Calculated properties

| Crystal | Case | Functional | Remark | Segregation energy relative to a substitutional site in bulk Cu (negative = favorable segregation) [eV] |
|---|---|---|---|---|
| Mg at the coincidence interface of Cu(111) with N-terminated WC-type TaN(0001) | substituting for Cu 0.8 Å from the interface plane, one solute atom per 0.66 nm², matched at 4:3 surface cells, rotated by 30°, TaN strained by -0.6% and -0.6% | DFT (r2SCAN) | not checked against measurements; an idealized interface, with no sites tried inside the TaN | -1.16 |